Simulation summary

DFT-r2SCAN predicts that tetragonal Pb₄HgSe₂Te₃ [I4mm] has a mass per unit volume of 8.148 g/cm³, an average nearest-neighbor distance of 3.045 Å, a unit-cell parameter a of 4.431 Å, a c-axis lattice parameter of 32.60 Å and an average Hg-site bond length (6 nearest neighbors) of 3.191 Å.

LAK predicts that monoclinic W₂SSe₃ [C2/m] (remark: doubtful: it includes the strain energy of another functional's geometry) has a total energy with respect to the Imm2-ordered phase of -0.280 meV per atom.

TPSS predicts that monoclinic TiMoTaC₃ [C2/m] has an average DOS within approximately ±0.4 eV of the Fermi level of 0.393 states/eV per atom.

DFT-HSE06 predicts that rhombohedral Pb₂Ge₃ [R3m] has a theoretical bandgap energy of 0.00 eV.

DFT (LDA) predicts that rhombohedral BaNiSe₂O₈ [R3̄] has a maximum site-projected spin moment of 1.546 μB.

DFT-PBEsol gives cubic Cd₃Zn [Fm3̄m] (remark: doubtful: the cell is unstable against strain in DFT) a second-order elastic constant C11 of 36.27 GPa, a second-order elastic constant C12 of 68.27 GPa and a second-order elastic constant C44 of -6.39 GPa.

r2SCAN+D3(BJ) predicts that monoclinic InAlCl₆ [C2] has an electron band mass of 0.90 m_0.

DFT-PBEsol predicts that Sc2ZrNiCu2Ga3 [Ima2] has an average DOS within approximately ±0.4 eV of the Fermi level of 0.515 states/eV per atom and a total energy with respect to the Amm2-ordered phase of -1.841 meV per atom.

SevenNet-l3i5 (machine-learned potential) gives orthorhombic In₃PAs₂ [Imm2] a formation energy from the elements of -0.24 eV per atom.

DFT-r2SCAN predicts that cubic PtNiAl₂ [Fm3̄m] has an incompressibility of 194 GPa.

optB88-vdW predicts that tetragonal La₂Ni₄CuSi₃ [P4̄m2] (biaxially strained by -0.5% in the (110) plane) has a theoretical bandgap energy of 0.00 eV.

r2SCAN+rVV10 gives PbSiC2 [Pmm2] (at 0.5 GPa) a maximum first-shell Pb–neighbour separation r_max of 2.669 Å and a volume strain εV of -1.079 %.

PET-MAD-S 1.6 (machine-learned potential) predicts that rhombohedral MgIn₂HfO₆ [R3̄] ([11̄00] axis strained uniaxially by -1%) has a total energy per atom referenced to zero strain of 0.850 meV per atom and a σ (uniaxial, tension positive) of -2.157 GPa.

MACE-MPA-0 (machine-learned potential) gives Ga3Al5PAs7 [R3m] (remark: without LO-TO splitting) a maximum zone-center phonon frequency (no LO-TO splitting) of 380 cm-1.

LAK gives monoclinic Y₃Al₃In₂N₈ [P2/m] a hole effective mass (harmonic mean over directions) of 0.709 m_0.

DFT-r2SCAN predicts that orthorhombic RuIrO₄ [Cmmm] ([010] axis strained uniaxially by +2%) has a unit-cell parameter a of 6.477 Å, a unit-cell edge length b of 6.359 Å, a c-axis lattice parameter of 3.127 Å, a mass per unit volume of 9.215 g/cm³, an average nearest-neighbor distance of 1.967 Å and a shortest Ru–neighbor distance in the first coordination shell of 1.972 Å.